Calculated properties

formula	symmetry	system	functional	ionization potential (IP) [eV]
GaAl₂N₃ (10-10)	No. 157	film thickness 4.7 Å	DFT-HSE06	6.07